Calculations on triclinic Ag$_4$InGa$_2$ [P1, no. 1] with DFT (r2SCAN) yield a density of states at the Fermi energy of 0.27 per eV per atom.

Calculations on tetragonal Mg$_2$Rh$_4$AlSi [P4/mmm, no. 123] with DFT (r2SCAN) yield a mean Bader atomic volume of magnesium of 4.7 Å^3, a mean Bader atomic volume of rhodium of 20.1 Å^3, a mean Bader atomic volume of aluminum of 6.0 Å^3 and a mean Bader atomic volume of silicon of 12.0 Å^3.

With r2SCAN+rVV10, we obtain for BaV2O2F8 [P-1] a Pugh ratio (K/G) of 1.68, a v$_l$ of 4.03 km/s, a shear-wave speed c$_s$ of 2.32 km/s, an average speed of sound of 2.57 km/s, a θ$_{Debye}$ of 326 K and a minimum lattice thermal conductivity of 0.87 W/m-K.

Calculations on Pd2Au5Al [Pbam] with DFT (r2SCAN) yield a CIELAB lightness of 80, a CIELAB red-green coordinate a* of 2, a CIE b* of 5 and a metric chroma C*$_{ab}$ of 6.

Calculations on hexagonal Mg$_{14}$GaSb [P-6m2, no. 187] with DFT (r2SCAN) yield a 5p-projected electron count per Sb site in the occupied bands of 4.7 and a band center ε_5p − E$_F$ of occupied Sb states of -3.47 eV.

With DFT (r2SCAN), we obtain for tetragonal Mg$_2$Ni$_2$Cu [P4/mbm, no. 127] a CIELAB lightness of 79, a CIELAB red-green coordinate a* of 1, a CIE b* of -1 and a metric chroma C*$_{ab}$ of 1.

Calculations on triclinic CuCoF$_6$ [P-1, no. 2] with r2SCAN+U yield a bulk modulus K of 41 GPa.

With DFT (r2SCAN), we obtain for orthorhombic V$_6$Ru$_5$Pt [Cmmm, no. 65] a magnetic polarization J of 0.49 T and a P(E$_F$) of 65 %.

With DFT (r2SCAN), we obtain for monoclinic Fe$_2$CrSe$_4$ [Cm, no. 8] a heat of formation of -0.5 eV atom⁻¹.

With DFT (r2SCAN), we obtain for orthorhombic La$_7$Sn$_3$N$_2$ [Cmmm, no. 65] an absorptive part ε$_2$ of the interband dielectric function averaged from 800 to 2500 nm of 24.

With r2SCAN+rVV10, we obtain for C34H22N2S6 [P-1] a CBM effective mass of 1.80 m0.

With r2SCAN+SOC, we obtain for tetragonal Sr$_4$Bi$_2$O [I4/mmm, no. 139] an energy separation of the spin-split valence bands of 0.00 meV, a linear spin-splitting coefficient for holes of 0.00 eV Å, a conduction-band spin splitting of 0.00 meV and a conduction-band spin-splitting coefficient α of 0.00 eV Å.

Calculations on orthorhombic Y$_2$Co$_5$Zn$_5$ [Pmmm, no. 47] with DFT (r2SCAN) yield a ρ × λ (worst axis) of 22.4 ×10⁻¹⁶ Ω m² and a spin polarization of the current of 56 %.

With DFT (r2SCAN), we obtain for tetragonal Na$_2$SrP$_4$O$_{12}$ [P4/nbm, no. 125] a V$_{zz}$(Na) of 1.71 ×10²¹ V/m², an asymmetry parameter η of the Na EFG tensor of 0.82, an absolute value of eQV_zz/h at the sodium nucleus of 4.29 MHz, a highest-frequency Na NQR line of 2.38 MHz, a V$_{zz}$(Sr) of 1.95 ×10²¹ V/m² and an asymmetry parameter η of the Sr EFG tensor of 0.00.

Calculations on orthorhombic C$_4$H$_7$InO$_5$ [Cmcm, no. 63] with r2SCAN+rVV10 yield a minimum H–O interatomic distance of 0.96 Å, a minimum H–C interatomic distance of 1.09 Å, a minimum C–O interatomic distance of 1.26 Å and a minimum In–O interatomic distance of 2.10 Å.

Calculations on monoclinic Ba$_2$NpAmO$_6$ [C2/m, no. 12] with r2SCAN+U yield a minimum Np–O interatomic distance of 2.13 Å, a minimum Am–O interatomic distance of 2.25 Å and a minimum Ba–O interatomic distance of 2.67 Å.